Computed values

At the DFT (r2SCAN) level, La2Ni7Al3 [P2/m] shows a shear modulus of 52.0 GPa, a Young's modulus of 137 GPa, a Poisson ratio of 0.32, a density of 7.00 g/cm³, a hydrostatic bulk modulus of 125 GPa and a universal anisotropy index of 0.28.